alpha-Al2O3 in R-3c, interstitial Pt, net spin 1 μB at charge +1 and 0 μB at charge 0 by DFT-HSE06 (remark: one vibration describes it poorly; such barriers missed their lab check, and real ones can be far lower) → Marcus barrier for electron capture in charge state +1 0.60 eV, classical hole-capture energy barrier from the crossing of the configuration-coordinate curves, initial charge 0 2.16 eV, hole capture barrier from Marcus theory (initial charge state 0) 0.52 eV
3C-GaP, Pt(Ga), lowest-energy configuration for each charge state by DFT-r2SCAN (remark: the spin is unsure; not checked against measurements) → (+/0) defect level above the top of the valence band 0.16 eV, pressure coefficient of the (+1/0) transition level relative to the valence band maximum 1 meV/GPa, pressure coefficient of EC − ε(+1/0) -20 meV/GPa
one adsorbed C atom on an Rh(111) substrate by DFT-PBEsol → shortest adatom–Rh bond length at the global-minimum site 1.88 angstrom, Δz from the clean surface's topmost atom, at the most stable binding site 1.01 angstrom, Bader charge q in the most favorable site -0.38 e, size of the adatom's Hirshfeld spin moment at its lowest-energy binding site 0.00 μ_B, ΔE_hcp-fcc -0.245 eV
In-Ga-Zn oxide (amorphous, 1:4:1 metal atomic ratio), O atom (neighbours Ga at 1.80 Å (which has 4 O), Zn at 1.89 Å (4 O), Zn at 1.95 Å (3 O); 2.41 Å from the defect) at an O vacancy holding one H (charge +1; as H on metal; the missing O was bonded to 1 In, 1 Ga and 1 Zn; nearest metals Ga at 2.1 Å, Zn at 2.1 Å, In at 2.7 Å, Ga at 2.7 Å and Zn at 3.1 Å) by DFT-r2SCAN (remark: such values missed their lab check; a learned potential made the glass; the sign means little, as η is near 1) → ¹⁷O quadrupolar coupling constant C_Q 4.12 MHz, EFG tensor asymmetry 0.92
In-Ga-Zn oxide (amorphous, 1:3:2 metal atomic ratio), O atom (bonded to 1 In, 1 Ga and 2 Zn; 2.63 Å from the defect) at interstitial H (charge -1; as H on metal; nearest metals Ga at 1.8 Å, In at 2.1 Å, Ga at 2.5 Å, Zn at 2.6 Å and Ga at 2.6 Å) by LAK on r2SCAN geometries (remark: such values missed their lab check; a learned potential made the glass; usually not the lowest form at this charge) → ¹⁷O quadrupolar coupling constant C_Q 1.76 MHz
In-Ga-Zn oxide (amorphous, 2:1:2 metal atomic ratio), In atom (bonded to 5 O; 3.76 Å from the defect) at an O vacancy holding one H (charge -1; as H on metal; the missing O was bonded to 2 In and 2 Zn; nearest metals In at 2.0 Å, Zn at 2.0 Å, In at 2.1 Å, Zn at 2.3 Å and Ga at 3.4 Å) by DFT-r2SCAN (remark: not checked against measurements; a learned potential made the glass; it may ionize in a larger cell; metals trap two of the electrons, and in HSE06 such forms are almost never as stable as charge +1; without the cell's charged background, about 0.2 eV higher per unit of positive charge; with the core hole its sign may differ) → initial-state In 1s binding energy relative to the average for indium in the defect-free film -0.44 eV, In 1s BE shift (initial state only, same atom, defective minus pristine) -0.11 eV
orthorhombic (Pca2_1) Hf₀.₅Zr₀.₅O₂(001) ferroelectric capacitor with O-terminated IrO₂(100) electrodes at zero bias, 8 cation planes thick, ordered alloy, rutile IrO2 strained to fit the film, abrupt single-domain model, polarization counted from cubic fluorite, with 1/2 N added for each outermost cation at its top interface, polarized toward the top interface by TASK on r2SCAN+rVV10 geometries (remark: not checked against measurements) → Ez in the film (+z along the out-of-plane polarization) -5.0 MV/cm
(1̄11) surface of monoclinic HfO₂, hydroxylated with 2.3 terminal and 2.3 bridging OH per nm², reaction O-H* + O-Mg(OH)* → (O)2Mg* + H2O (condensation; following O-H* + MgCp2 → O-Mg(C5H5)* + CpH and then O-Mg(C5H5)* + H2O → O-Mg(OH)* + CpH; the grafted Mg is bonded to two O and one OH of the surface), 1.31 nm² surface cell by rev-vdW-DF2//r2SCAN+rVV10 (remark: not checked against measurements) → reaction energy ΔE with the products at infinite separation 2.48 eV, reaction energy to the adsorbed products, before desorption 1.27 eV, ΔE for desorption of the volatile product 1.21 eV
near-interface Ga_As in an Al₂O₃/GaAs(001) stack with an As-terminated GaAs surface, 3.4 Å into the GaAs from interface 2, the lower As-terminated (001) face of GaAs against Al2O3, at a site bonded to 4 Ga, Fermi level at the VBM of GaAs, against α-Ga and grey As by HISS (remark: one site in one model; a hybrid's energy for a metal is a doubtful reference; not checked against measurements) → formation energy of the -1 charge state 2.96 eV, formation energy of the -2 charge state 3.95 eV
SiH(OSiH₃)₂-SiH₃ cluster model of Si native oxide with its Si-Si bond oxidized by H₂O₂ and HF in aqueous solution, 3 extra explicit H2O, preassociated etchant at 1 mol/L, concerted oxidation by ωB97M-V/SMD//B3LYP-D4 (remark: this method missed its lab check) → complexation free energy at 25 °C (reactant complex minus separated reactants) 35.1 kJ/mol, transition-state Gibbs free energy relative to separated reactants, formation of 2 Si-O bonds with Si-Si and O-O cleavage and 4 H transfers at 25 °C 108.5 kJ/mol, free energy of the product complex with respect to the isolated reactants at 25 °C -526.9 kJ/mol
Cd interstitial in a-InGaZnO₄, q = +2, cell-to-cell mean by HSE06 on r2SCAN geometries (remark: not checked against measurements; a learned potential made the glass; a lower path may be missing; the glass settles at the lowest site, which raises the barrier) → barrier for 10 Å migration out of its deepest site 2.33 eV
In-Ga-Zn oxide (amorphous, 3:1:1 metal atomic ratio), In atom (neighbours O at 2.04, 2.16, 2.39 and 2.51 Å; H at 1.73 Å; nearest metal In at 3.19 Å; 1.73 Å from the defect) at an O vacancy holding one H (charge -1; as H on metal; the missing O was bonded to 2 In and 1 Ga; nearest metals In at 2.0 Å, Ga at 2.2 Å, In at 2.3 Å, In at 3.4 Å and Ga at 3.6 Å) by HSE06 on r2SCAN geometries (remark: such values missed their lab check, which had only other elements; a learned potential made the glass; metals trap two of the electrons, and in HSE06 such forms are almost never as stable as charge +1) → ¹¹⁵In NMR quadrupolar coupling parameter C_Q 459 MHz, EFG tensor asymmetry 0.89
In-Ga-Zn oxide (amorphous, 3:2:1 metal atomic ratio), In atom (bonded to 6 O; 3.82 Å from the defect) at an O vacancy holding two H (charge 0; as two H on metals; the missing O was bonded to 1 In and 2 Ga; nearest metals Ga at 2.1 Å, In at 2.1 Å, Ga at 2.4 Å, Ga at 3.2 Å and In at 3.7 Å) by DFT-r2SCAN (remark: not checked against measurements; a learned potential made the glass; with the core hole its sign may differ) → initial-state In 1s binding energy relative to the average for indium in the defect-free film 0.00 eV, In 1s BE shift (initial state only, same atom, defective minus pristine) 0.09 eV
m-O₂Zr, Ca(Zr)-Hᵢ pair, charge 0, spin 1/2, about C1 symmetry, nucleus: Zr with 7 O at 2.09 to 2.17 Å, 2.09 Å from the atom with the most spin by DFT-HSE06 (remark: this charge is never the stable one; the isotropic part is numerically unsure by about 3 MHz; the isotropic part lacks core polarization) → isotropic ⁹¹Zr HFCC 13.0 MHz
rutile O₂Sn, Y(Sn), charge +1, spin 1, about C2v symmetry, nucleus: O with 2 Sn at 2.16 Å and 1 Y at 2.40 Å, with the most spin, mean of 2 alike by r2SCAN on HSE06 geometries (remark: in a test radical the isotropic part was over 25% off the all-electron value) → ¹⁷O Fermi contact term -43.8 MHz, ¹⁷O anisotropic HFCC A_aniso (A∥ = A_iso + 2A_aniso) -55.0 MHz
the aqueous equilibrium [Ca(C5H7O2)(H2O)5]⁺ ⇌ [Ca(C5H7O2)(OH)(H2O)3] + H2O + H⁺, ligand, in any protonation state: acetylacetonate by ωB97M-V/SMD//B3LYP-D4 with 12 explicit outer waters (remark: this method missed its lab check; the method's mean absolute error on like measurements is 1.6 log units) → dissociation constant (pKa, 25 °C) 13.6, ΔG° of reaction at 25 °C 77.5 kJ/mol